Calculations on CHF3 over fluorinated β-Ga2O3(010) bearing F at 2.9 nm⁻² in terminal and 8.7 nm⁻² in bridging sites (undissociated, 0.73 molecules/nm²) with ωB97M-V//r2SCAN+rVV10 (remark: not checked against measurements; the surface is metastable, as it has a lower form) yield an adsorption energy E_ads (negative = exothermic) of -0.63 eV. With GGA-PBEsol, we obtain for Mo(110) with Pb in a quarter of its top layer (remark: the added element's arrangement is assumed) a WF of 4.31 eV. With RPBE, we obtain for a single Rh adatom on bare ZrN(100) (remark: the same calculation in r2SCAN+rVV10 missed its lab check on metal adatoms; the program warned about an electronic state) an adsorption energy relative to the free atom (negative = bound) of -3.950 eV. Calculations on the reaction AlCl3(g) + e⁻ → AlCl2(g) + Cl⁻(g) with PBE0-D3(BJ)//ωB97X-D3(BJ) (remark: not checked against measurements) yield an Eth (thermochemical, 0 K) of 1.29 eV. Calculations on the gas-phase reaction V(OEt)4 → VH(OEt)3 + MeCHO with ωB97M(2)//PBE0-D3(BJ) (remark: not checked against measurements; the saddle lies below the separated products) yield a ΔH‡ (298 K), one step of 197.1 kJ/mol. Calculations on the gas-phase reaction GaH3(CO) → GaH3 + CO with a collision-limit estimate on PBE0-D3(BJ) (remark: not checked against measurements) yield a log10 of the upper-bound first-order rate constant (s⁻¹) in the high-pressure limit at 200 °C of 11.9, a log10 of the upper-bound first-order rate constant (s⁻¹) in the high-pressure limit at 300 °C of 12.5 and a log10 of the upper-bound first-order rate constant (s⁻¹) in the high-pressure limit at 400 °C of 13.0. With r2SCAN+rVV10 on rescaled rev-vdW-DF2 geometries, we obtain for N in place of one Si atom 5.0 Å below the Si/Ti-terminated TiSi(210) surface (axes b < c < a) (remark: the same calculation in rev-vdW-DF2 missed its lab check on pure metals) a substitutional incorporation energy (N source: gaseous NH3 minus 3/2 H2, Si sink: crystalline Si) of 1.54 eV. Calculations on I atom adsorbed on the Si-terminated CoSi2(111) surface with r2SCAN+rVV10//rev-vdW-DF2 (remark: the same calculation in rev-vdW-DF2 missed its lab check) yield an E_ads (negative if bound) of -2.64 eV and a formation energy relative to HI(g) and H2(g) of -1.55 eV. Calculations on layered hexagonal phase of AlN with a scandium cation fraction of 33.3%, constrained to stay flat (Al32Sc16N48 SQS supercell, one configuration, coherent with wurtzite (0001) at -2% biaxial strain) with r²SCAN (remark: not checked against measurements) yield a relative energy with respect to the wurtzite film of 389.3 meV per formula unit. Calculations on a vacant Zr site (VZr) in tetragonal ZrSiO4 [I4_1/amd] (charge +1, spin 1/2, about C1 symmetry, nucleus: Zr with 8 O at 2.00 to 2.38 Å, 2.38 Å from the atom with the most spin) with HSE06 (remark: the state is in doubt; the sign means little, as η is near 1) yield a ⁹¹Zr quadrupole coupling constant CQ of -42.6 MHz and an EFG asymmetry parameter η of 0.94. With B2GP-PLYP-D3(BJ)//ωB97X-D3(BJ), we obtain for the dissociative (e,2e) reaction of gas-phase WBr leading to Br⁺ and atomic W (remark: not checked against measurements; includes a large, rough spin-orbit shift; a ground state's spin is unsure) an Eth (thermochemical, 0 K) of 15.42 eV. Calculations on a random distribution of Al on the Sc sublattice of cubic ScAl3 [Pm-3m] (concentration 12% on the scandium sublattice, 2.9 per 100 sites overall) with r2SCAN on PBEsol geometries yield an estimated relative weight of Sc states in the Fermi-level PDOS of 66 % and an estimated relative weight of Al states in the Fermi-level PDOS of 34 %.